DFT results

Formula, Space group, Functional, Result
KGdCuWO₆, "P1, no. 1", HSE, magnetization M 0.00 μ_B/atom
CsGa₃F₈, "P4/nmm, no. 129", HSE, calculated energy band gap 4.75 eV